Calculated properties

compound & system & theory & remark & result \\
\hline
Σ35 (513)[11-2] symmetric tilt grain boundary in fcc Cu & - & LAK + Landauer transport & the same calculation in r2SCAN missed its lab check & area-specific resistance 0.108 fΩ m²; mean reflection coefficient for electrons 11.1 %; area-normalized Landauer conductance 1.024 ×10¹⁵ S/m² \\
the (22-41) twin boundary in WC-type WC & - & r2SCAN + Landauer transport & this method missed its lab check on pure metals' clean boundaries & area-specific resistance 13.9 fΩ m²; mean reflection coefficient for electrons 79.1 %; area-normalized Landauer conductance 0.05691 ×10¹⁵ S/m² \\
Au(111)/Ir(111) interface between fcc Au and fcc Ir & bottom layer named first, 12:13 surface-cell coincidence, residual strain ≤ 1.5%, close-packed rows at 16° to those of the preceding crystal & PBEsol + SOC + Landauer transport & the same calculation in r2SCAN missed its lab check; an idealized interface & area-specific resistance 0.715 fΩ m²; 1 − T̄ for electrons incident from the lower Au (T̄ = mean transmission probability) 24.9 %; average probability that an electron coming from the upper Ir is reflected 64.5 %; area-normalized Landauer conductance 0.6252 ×10¹⁵ S/m² \\
Σ73 (981)[-111] symmetric tilt grain boundary in fcc Ir & - & PBEsol + SOC + Landauer transport & the same calculation in r2SCAN missed its lab check; a lower structure may exist & area-specific resistance 0.422 fΩ m²; mean reflection coefficient for electrons 44.8 %; area-normalized Landauer conductance 1.062 ×10¹⁵ S/m² \\
Σ9 (110)/(-7-78)[1-10] asymmetric tilt grain boundary in bcc Mo & - & PBEsol + Landauer transport & the same calculation in r2SCAN missed its lab check & area-specific resistance 0.958 fΩ m²; 1 − T̄ for electrons incident from the (110) grain (T̄ = mean transmission probability) 53.0 %; 1 − T̄ for electrons incident from the ($\bar{7}$$\bar{7}$8) grain (T̄ = mean transmission probability) 54.9 %; area-normalized Landauer conductance 0.5631 ×10¹⁵ S/m² \\
Ru/a-Ta$_{2}$ON/Ru junction with an approximately 10 Å film of melt-quenched Ta$_{2}$ON between hcp Ru(0001) slabs & lowest-E of 3 small models, layers in order from the bottom up, parallel close-packed rows & r2SCAN + Landauer transport & this method missed its lab check on sharp joins of pure metals; a learned potential made the glass & area-specific resistance 6.13 fΩ m²; mean reflection coefficient for electrons 91.2 %; area-normalized Landauer conductance 0.1488 ×10¹⁵ S/m² \\
the (21-32) twin boundary in hcp Ti & - & PBEsol + Landauer transport & the same calculation in r2SCAN missed its lab check; its magnetic state is unsure & area-specific resistance 2.41 fΩ m²; mean reflection coefficient for electrons 60.6 %; area-normalized Landauer conductance 0.2511 ×10¹⁵ S/m² \\
the Σ5 (430)/(100)[001] asymmetric tilt grain boundary in bcc Ta & - & r2SCAN + Landauer transport & this method missed its lab check & area-specific resistance 0.783 fΩ m²; 1 − T̄ for electrons incident from the (430) grain (T̄ = mean transmission probability) 57.2 %; 1 − T̄ for electrons incident from the (100) grain (T̄ = mean transmission probability) 58.3 %; area-normalized Landauer conductance 0.7374 ×10¹⁵ S/m² \\
antiphase boundary on (0 0 1) with displacement vector 1/2[1 0 0] in fluorite NiSi2 & - & r2SCAN + Landauer transport & this method missed its lab check on pure metals' clean boundaries & area-specific resistance 0.689 fΩ m²; mean reflection coefficient for electrons 26.0 %; area-normalized Landauer conductance 0.3772 ×10¹⁵ S/m² \\
melt-quenched W$_{5}$Si$_{3}$ film of about 10 Å thickness between two fcc Cu(111) crystals & lowest-energy of 3 small supercells, listed bottom upward, close-packed rows parallel, leads in a twin relation & r2SCAN + Landauer transport & this method missed its lab check on sharp joins of pure metals; a learned potential made the glass & area-specific resistance 2.49 fΩ m²; mean reflection coefficient for electrons 73.5 %; area-normalized Landauer conductance 0.2954 ×10¹⁵ S/m² \\
melt-quenched W$_{2}$N film of about 10 Å thickness between two fcc Ir(111) crystals & lowest-E of 3 small samples, bottom → top, close-packed rows ∥, leads aligned & r2SCAN + Landauer transport & this method missed its lab check on sharp joins of pure metals; a learned potential made the glass & area-specific resistance 3.38 fΩ m²; mean reflection coefficient for electrons 86.5 %; area-normalized Landauer conductance 0.2561 ×10¹⁵ S/m² \\
3.5 Si/nm² at the interface of two hcp Ru(0001) crystals & stacking from bottom to top, close-packed rows parallel & LAK + Landauer transport & the same calculation in r2SCAN missed its lab check on sharp joins of pure metals; an idealized interface & area-specific resistance 0.453 fΩ m²; mean reflection coefficient for electrons 43.6 %; area-normalized Landauer conductance 0.9632 ×10¹⁵ S/m² \\
Σ77 (8-23)[11-2] symmetric tilt grain boundary in CsCl-type RhAl & - & r2SCAN + Landauer transport & this method missed its lab check on pure metals' clean boundaries & area-specific resistance 2.84 fΩ m²; mean reflection coefficient for electrons 55.6 %; area-normalized Landauer conductance 0.1960 ×10¹⁵ S/m² \\
asymmetric 35.4° grain boundary (1 -4 1)/(-11 -4 5) (Σ27) in fluorite CoSi2 & - & r2SCAN + Landauer transport & this method missed its lab check on pure metals' clean boundaries; may depend on the cell's size & area-specific resistance 2.27 fΩ m²; 1 − T̄ for electrons incident from the (1 $\bar{4}$ 1) grain (T̄ = mean transmission probability) 64.3 %; 1 − T̄ for electrons incident from the ($\bar{1}$1 $\bar{4}$ 5) grain (T̄ = mean transmission probability) 64.7 %; area-normalized Landauer conductance 0.2839 ×10¹⁵ S/m² \\
Σ73 (11 5 0)[001] symmetric tilt grain boundary in bcc W & - & LAK + Landauer transport & the same calculation in r2SCAN missed its lab check & area-specific resistance 1.52 fΩ m²; mean reflection coefficient for electrons 53.4 %; area-normalized Landauer conductance 0.3511 ×10¹⁵ S/m² \\
Σ19 (532)[-111] symmetric tilt grain boundary in fcc Au & - & PBEsol + Landauer transport & the same calculation in r2SCAN missed its lab check & area-specific resistance 0.270 fΩ m²; mean reflection coefficient for electrons 19.0 %; area-normalized Landauer conductance 0.7050 ×10¹⁵ S/m² \\
CsCl-type IrAl(110) / about 10 Å of melt-quenched TaN / CsCl-type IrAl(110) junction & lowest-E of 3 small models, layers in order from the bottom up, parallel close-packed rows & PBEsol + SOC + Landauer transport & the same calculation in r2SCAN missed its lab check on sharp joins of pure metals; a learned potential made the glass & area-specific resistance 16.5 fΩ m²; mean reflection coefficient for electrons 83.4 %; area-normalized Landauer conductance 0.05042 ×10¹⁵ S/m² \\
the C40 TaSi2(0001) / 7 atomic planes of Ta-terminated rock-salt TaN(111) / C40 TaSi2(0001) junction & listed from the bottom up, matched at 3:7:3 surface cells, strained by up to 0.4%, each crystal's close-packed rows turned from the last one's by 17° then 17° & r2SCAN + Landauer transport & this method missed its lab check on sharp joins of pure metals; an idealized interface & area-specific resistance 4.82 fΩ m²; mean reflection coefficient for electrons 62.1 %; area-normalized Landauer conductance 0.1289 ×10¹⁵ S/m² \\
interface formed by the (0001) surface of hcp osmium and the (111) surface of fcc rhodium & from bottom to top, strain no more than 0.9%, close-packed rows aligned & LAK + Landauer transport & the same calculation in r2SCAN missed its lab check; an idealized interface & area-specific resistance 0.518 fΩ m²; 1 − T̄ for electrons incident from the lower Os (T̄ = mean transmission probability) 35.8 %; average probability that an electron coming from the upper Rh is reflected 58.7 %; area-normalized Landauer conductance 0.9116 ×10¹⁵ S/m² \\
Ta-terminated rock-salt TaN(111)/fcc Cu(111) interface & bottom layer named first, 9:13 surface-cell coincidence, residual strain ≤ 1.2%, close-packed rows at 14° to those of the preceding crystal & r2SCAN + Landauer transport & this method missed its lab check on sharp joins of pure metals; an idealized interface & area-specific resistance 1.42 fΩ m²; ⟨R⟩ for electrons incident from the bottom TaN 72.7 %; average probability that an electron coming from the upper Cu is reflected 58.5 %; area-normalized Landauer conductance 0.4609 ×10¹⁵ S/m² \\
C11b-WSi$_{2}$(110)/B1-TiN(111) (7 atomic planes, N-terminated)/C11b-WSi$_{2}$(110) stack & layers named in order from the bottom, domain matching 3:7:3 in surface cells, strain within 1%, close-packed rows offset in azimuth by 19° then 19° relative to the preceding layer & r2SCAN + Landauer transport & this method missed its lab check on sharp joins of pure metals; an idealized interface; sensitive to the cell, as the crystal has few channels & area-specific resistance 11.3 fΩ m²; mean reflection coefficient for electrons 59.9 %; area-normalized Landauer conductance 0.05312 ×10¹⁵ S/m² \\
Σ51 (551)[1-10] symmetric tilt grain boundary in rock-salt TiN & - & LDA + Landauer transport & the same calculation in r2SCAN missed its lab check on pure metals' clean boundaries; its magnetic state is unsure & area-specific resistance 0.534 fΩ m²; mean reflection coefficient for electrons 40.3 %; area-normalized Landauer conductance 0.7547 ×10¹⁵ S/m² \\
the asymmetric 43.2° grain boundary (5 -8 4)/(-10 -2 1) (Σ35) in L12 Ni3Si & - & PBEsol + Landauer transport & the same calculation in r2SCAN missed its lab check on pure metals' clean boundaries; may depend on the cell's size; a form of nearly equal energy has another resistance; without spin, though a magnetic state lies lower & area-specific resistance 10.5 fΩ m²; 1 − T̄ for electrons incident from the (5 $\bar{8}$ 4) grain (T̄ = mean transmission probability) 75.4 %; 1 − T̄ for electrons incident from the ($\bar{1}$0 $\bar{2}$ 1) grain (T̄ = mean transmission probability) 73.5 %; area-normalized Landauer conductance 0.07114 ×10¹⁵ S/m² \\
interface between two B20 CoSi(001) slabs with 7.8 interfacial C atoms per nm² & stacking from bottom to top, close-packed rows parallel & PBEsol + Landauer transport & the same calculation in r2SCAN missed its lab check on sharp joins of pure metals; an idealized interface; sensitive to the cell, as the crystal has few channels; its magnetic state is unsure; a lower structure may exist & area-specific resistance 42.3 fΩ m²; mean reflection coefficient for electrons 76.0 %; area-normalized Landauer conductance 0.01798 ×10¹⁵ S/m² \\
(21$\bar{3}$3) twin grain boundary in WC-structured MoP & - & LAK + Landauer transport & the same calculation in r2SCAN missed its lab check on pure metals' clean boundaries & area-specific resistance 2.41 fΩ m²; mean reflection coefficient for electrons 62.1 %; area-normalized Landauer conductance 0.2577 ×10¹⁵ S/m² \\
the Σ31 (7-32)[11-2] symmetric tilt grain boundary in fcc Rh & - & PBEsol + Landauer transport & the same calculation in r2SCAN missed its lab check & area-specific resistance 0.338 fΩ m²; mean reflection coefficient for electrons 44.2 %; area-normalized Landauer conductance 1.307 ×10¹⁵ S/m² \\
the fcc Cu(111) / 7 atomic planes of bcc W(110) / fcc Cu(111) junction & listed from the bottom up, matched at 9:7:9 surface cells, strained by up to 1.7%, each crystal's close-packed rows turned from the last one's by 7° then 7°, the two leads twinned & r2SCAN + Landauer transport & this method missed its lab check on sharp joins of pure metals; an idealized interface & area-specific resistance 3.98 fΩ m²; mean reflection coefficient for electrons 81.6 %; area-normalized Landauer conductance 0.2049 ×10¹⁵ S/m² \\
fcc Rh(111)/bcc W(110)/fcc Rh(111) trilayer with a spacer 7 atomic planes thick & bottom-up layer order, 6:5:6 surface meshes in the common cell, largest strain 2.6%, in-plane misorientation of close-packed rows 19° between layers 1 and 2 and 19° between layers 2 and 3, twinned electrodes & PBEsol + Landauer transport & the same calculation in r2SCAN missed its lab check on sharp joins of pure metals; an idealized interface & area-specific resistance 2.21 fΩ m²; mean reflection coefficient for electrons 83.0 %; area-normalized Landauer conductance 0.3762 ×10¹⁵ S/m² \\
bcc Mo(110)/bcc Ta(110) (7 ML)/bcc Mo(110) trilayer & from bottom to top, strain no more than 3.1%, close-packed rows aligned & r2SCAN + Landauer transport & this method missed its lab check on sharp joins of pure metals; an idealized interface & area-specific resistance 0.791 fΩ m²; mean reflection coefficient for electrons 47.1 %; area-normalized Landauer conductance 0.5957 ×10¹⁵ S/m² \\
the (30-31)[1-210] symmetric tilt grain boundary in hcp Zr & - & LAK + Landauer transport & the same calculation in r2SCAN missed its lab check; a lower structure may exist; may depend on the cell's size & area-specific resistance 2.17 fΩ m²; mean reflection coefficient for electrons 50.4 %; area-normalized Landauer conductance 0.2325 ×10¹⁵ S/m² \\
(032) TB in C54 TiSi$_{2}$ & cell setting with a < b < c & r2SCAN + Landauer transport & this method missed its lab check on pure metals' clean boundaries & area-specific resistance 1.84 fΩ m²; mean reflection coefficient for electrons 53.2 %; area-normalized Landauer conductance 0.2891 ×10¹⁵ S/m² \\
interface between two C49 ZrSi$_{2}$(001) slabs with 7.3 interfacial Cl atoms per nm² & stacking from bottom to top, close-packed rows parallel & PBEsol + Landauer transport & the same calculation in r2SCAN missed its lab check on sharp joins of pure metals; an idealized interface; may not be converged; a lower structure may exist & area-specific resistance 14.2 fΩ m²; mean reflection coefficient for electrons 84.4 %; area-normalized Landauer conductance 0.05958 ×10¹⁵ S/m² \\